Calculated properties

When the aqueous cleavage of the Si-O bond of Si(OSi(OH)3)F2-OSi(OH)3 (a cluster model of SiO2) by OH⁻ (3 additional explicit H₂O, etchant at 1 mol L⁻¹, associative reaction path) is calculated with r2SCAN-D4/SMD//B3LYP-D4 (remark: this method missed its lab check; the change with temperature is unreliable), the log10 k (Eyring, per bond, k in s⁻¹, 80 °C, 1 M etchant) is 5.8.

When the reaction O-[C3H9Si]* + Ru(EtCp)2 → O-Ru(EtCp)* + [C3H9Si]EtCp (Ru(EtCp)2 = bis(ethylcyclopentadienyl)ruthenium) at a full inhibitor layer of (dimethylamino)trimethylsilane (bound by SiMe3(NMe2) + H* → SiC3H9* + C2H7N; 3.0 per nm²) on hydroxylated monoclinic ZrO2(-111), with 4.5 bridging OH per nm² (1.33 nm² cell, gas at 10 Pa) is calculated with transition-state theory on r2SCAN+rVV10 (remark: not checked against measurements; from a constrained structure, not a true saddle; with estimated vibrations), the log10 A (s⁻¹), reaction from the adsorbed state, 250 °C is 12.5 and the log10 of the rate constant from the adsorbed state in s⁻¹ at 250 °C is -48.8.

We ran r2SCAN+rVV10 on one adsorbed Ni atom on the bare (10-10) surface of GaN (remark: functionals disagree on its spin) and found that its nearest N neighbor distance at the minimum-energy binding site is 1.84 Å, its had at the global-minimum site (zero at the clean surface's outermost atom) is 1.44 Å, its q_Bader at the most stable adsorption site is 0.22 e and its magnitude of the Hirshfeld atomic spin population N↑ − N↓ of the adatom at the minimum-energy site is 0.33 Bohr magnetons.

We ran HSE06 hybrid DFT on an O vacancy holding one H in amorphous Ga-Zn oxide (Ga:Zn = 2:1) (mean over 12 sites with 2 Ga + 1 Zn around the site) (remark: a learned potential made the glass; not checked against measurements) and found that its lowest single-hop barrier from metal-bound H to hydroxyl, charge state +1 is 1.38 eV.

When F on O's site next to interstitial H in monoclinic HfO2 in P21/c (on the O site with 3 Hf neighbours at a mean 2.08 Å, net spin 1 μB at charge +1 and 0 μB at charge 0, in a metastable form at charge +1) is calculated with HISS (remark: one charge is never the lowest (negative U); one vibration describes it poorly; such barriers missed their lab check, and real ones can be far lower), the classical electron trapping barrier from configuration-coordinate potential energy curves, defect charge +1 before capture is 0.29 eV and the Marcus activation energy for electron capture by the defect in charge state +1 is 0.32 eV.

When CH2C(O)CHCHCHCH* on Rh(111) is calculated with r2SCAN+rVV10//rev-vdW-DF2 (remark: the same calculation in rev-vdW-DF2 missed its lab check; the slab's lower magnetic state isn't used), the formation energy relative to CH4(g), H2O(g) and H2(g) is 5.48 eV.

We ran transition-state theory on HSE06-D3(BJ)//r2SCAN+rVV10 on the reaction O-H* + MoO2Cl2 → O-MoO2Cl* + HCl at a full inhibitor layer of pyridine (bound by pyridine → pyridine*; 0.9 per nm²) on amorphous Al2O3 with 7.2 OH per nm² (1.11 nm² cell, gas at 10 Pa) (remark: not checked against measurements; one patch of a glass that a learned potential made; the slab has a lower form; with estimated vibrations) and found that its log10 of net reaction events per site per second at 250 °C, disregarding competing reactions is 4.2, its log10 of net reaction events per site per second at 400 °C, disregarding competing reactions is 4.2 and its log10 of net reaction events per site per second at 550 °C, disregarding competing reactions is 4.1.

When the reaction Ge2H6(g) + H* → GeH3* + GeH4(g) (exchange with a surface group; the molecule's Ge atom gives one of its own H atoms to the leaving group, and takes the surface's) at a surface Si atom on H-covered Si0.5Ge0.5(001)-2×1, strained to the lattice of Si (−2.0%) (2.36 nm² cell) is calculated with transition-state theory on ωB97M-V//r2SCAN+rVV10 with a CCSD(T) cluster correction (remark: not checked against measurements; a lower path may exist; one random arrangement of the alloy), the log10[k(800 °C)/s⁻¹], starting from the adsorbed state is 4.4 and the log10[k(1000 °C)/s⁻¹], starting from the adsorbed state is 5.8.

We ran RPBE + dilute-defect thermodynamics with r2SCAN vibrations on an yttrium vacancy defect in Al2 Y1 in Fd-3m (remark: the same calculation in r2SCAN missed its lab check on diffusion in compounds) and found that its log10 ceq (per lattice site) at 400 °C, stoichiometric composition is -12.2, its log10 ceq (per lattice site) at 400 °C, Al-rich by 0.2 at.% is -6.8 and its log10 ceq (per lattice site) at 400 °C, Y-rich by 0.2 at.% is -17.7.

When gaseous WOBr (name: bromooxotungsten) is calculated with PBE0-D3(BJ)//ωB97X-D3(BJ) (remark: not checked against measurements), the VIE is 9.00 eV, the adiabatic ionisation potential (AIP) is 8.40 eV and the EA_v is 1.62 eV.

We ran r2SCAN+rVV10 on SiF4 adsorbed on bare Si(100), with buckled dimers (p(2×2)) (coverage 0.85 per nm², intact) (remark: at best metastable, as a reacted form is lower in r2SCAN+rVV10) and found that its net atoms-in-molecules (Bader) charge on the adsorbate is -0.06 e and its vacuum level shift ΔE_vac due to adsorption is -0.01 eV.

We ran LC-ωPBE-D3(BJ)/SMD//B3LYP-D4 on the aqueous cleavage of the Si-O bond of Si(OH)3-OH by H3PO4 (3 further explicit waters, etchant at 1 mol/L, associative path) (remark: this method missed its lab check) and found that its Gibbs free energy barrier at 25 °C (largest rise from the reactants or any preceding minimum) is 59.8 kJ mol⁻¹ and its log10 k (Eyring, per bond, k in s⁻¹, 25 °C, 1 M etchant) is 2.3.